First-principles data

When the Cl-doped Σ3 (110) twist grain boundary of bcc Mo (on Mo sites, solute coverage 4.75 atoms/nm²) is calculated with r2SCAN meta-GGA, the shortest Cl-Mo distance is 2.57 Å, the shortest Cl-Cl distance is 2.73 Å, the Bader charge of the Cl solute is -0.74 e and the expansion normal to the boundary, relative to the clean one is -0.04 Å.